BN_ads → B_ads + N_ads on the (0001) surface of ruthenium by optB88-vdW//rev-vdW-DF2 (remark: the same calculation in rev-vdW-DF2 missed its lab check) -> E_a from the adsorbed reactant 1.08 eV
the reaction MoOBr3* → MoBr3* + O* on Mo(321) by RPBE//rev-vdW-DF2 (remark: further bonds break past the saddle; the top lies below the separated reactants or products) -> E_a from the adsorbed reactant 0.29 eV